First-principles data

Compound, Space group, System, Theory, Remark, "Activation energy for vacancy-mediated diffusion at equilibrium, referenced to the most stable site [eV]"
cubic tungsten, "Im-3m, no. 229", Mo impurity, PBEsol on r²SCAN geometries, the same calculation in r2SCAN missed its lab check on differences between solutes, 5.14
Ru, P63/mmc, dissolved Li, PBEsol on r²SCAN geometries, the same calculation in r2SCAN missed its lab check on differences between solutes, 4.83
cubic rhodium metal, "Fm-3m, no. 225", Ni impurity, r²SCAN, this method missed its lab check on differences between solutes, 3.46